First-principles data

* hexagonal Fe6BGe2 (space group P-62m, #189): r²SCAN E_f -0.10 eV atom⁻¹